We ran B3LYP-D4/C-PCM on the aqueous cleavage of the Hf-O bond of Hf(OH)3-OY(OH)2(H2O) (a cluster model of doped or mixed HfO2) by HF2⁻ (pathway with the entering group first bound to the metal, at 1 M etchant with 3 more explicit waters) (remark: this method missed its lab check; rough, as its top isn't a saddle; the metal has fewer neighbors than in many solids, so may react far more easily than its film; the metal may hold too few waters; ωB97M-V's barriers on metals are below measured ones; forms with a further bridge, which can be much lower, were left out) and found that its ΔG at 25 °C from the lower to the upper of the two points defining the ωB97M-V barrier is 38.5 kJ/mol.
When the aqueous cleavage of the Si-O bond of Si(OH)2-O in the ring Si(OH)2O(Si(OH)2O)3 (a cluster model of SiO2) by water (helped by H3PO4) (with 3 extra explicit water molecules and 1 M etchant, via an associative route) is calculated with B3LYP-D4/C-PCM (remark: this method missed its lab check), the ΔG at 25 °C from the lower to the upper of the two points defining the ωB97M-V barrier is 95.4 kJ/mol.
When the aqueous cleavage of the Si-C bond of Si(OH)3-C≡CH (a cluster model of a low-k film, as made or after a plasma) by HF (with 3 extra explicit water molecules and 1 M etchant, via an associative route) is calculated with B3LYP-D4/C-PCM (remark: this method missed its lab check), the ΔG at 25 °C from the lower to the upper of the two points defining the ωB97M-V barrier is 108.1 kJ/mol.
We ran B3LYP-D4/C-PCM on the aqueous oxidation of the Ge-H bond of GeH(GeH3)2-H (a cluster model of germanium) by HOCl (3 further explicit waters, etchant at 1 mol/L, one-step oxidation) (remark: this method missed its lab check; B3LYP-D4 and ωB97M-V disagree, so the saddle may be misplaced; ωB97M-V's barriers for Ge and SiGe are far above those from measured etch rates) and found that its ΔG at 25 °C from the lower to the upper of the two points defining the ωB97M-V barrier is 80.2 kJ/mol.
We ran B3LYP-D4/C-PCM on the aqueous cleavage of the Si-O bond of SiF2-O in the ring SiF2O(SiH2O)2 (a cluster model of strained SiO2) by water (+3 explicit H2O, pure H2O, associative) (remark: this method missed its lab check) and found that its ΔG at 25 °C from the lower to the upper of the two points defining the ωB97M-V barrier is 29.1 kJ/mol.
We ran B3LYP-D4/C-PCM on the aqueous cleavage of the Sn-O bond of Sn(CH3)(OH)2-OSn(OH)2CH3 (a cluster model of a tin-oxo resist) by HF with H3O⁺ (3 extra explicit H2O, [preassociated etchant] = 1 M, via initial coordination of the entering group to the metal) (remark: this method missed its lab check; the metal has fewer neighbors than in many solids, so may react far more easily than its film; the metal may hold too few waters; ωB97M-V's barriers on metals are below measured ones; forms with a further bridge, which can be much lower, were left out) and found that its ΔG at 25 °C from the lower to the upper of the two points defining the ωB97M-V barrier is 38.7 kJ/mol.
When the aqueous cleavage of the Si-N bond of Si(OSi(OH)3)(OH)2-NHSiH3 (a cluster model of nitride with silica on it) by OH⁻ (with 3 extra explicit water molecules and 1 M etchant, via an associative route) is calculated with B3LYP-D4/C-PCM (remark: this method missed its lab check; ωB97M-V's Si-N barriers are far below those from measured etch rates), the ΔG at 25 °C from the lower to the upper of the two points defining the ωB97M-V barrier is 73.8 kJ/mol.
When Si–Ge bond cleavage in SiH2(OH)-Ge(GeH3)3 (a cluster model of SiGe) by HF in aqueous solution (with 3 extra explicit water molecules and 1 M etchant, via an associative route) is calculated with B3LYP-D4/C-PCM (remark: this method missed its lab check; ωB97M-V's barriers for Ge and SiGe are far above those from measured etch rates), the ΔG at 25 °C from the lower to the upper of the two points defining the ωB97M-V barrier is 67.3 kJ/mol.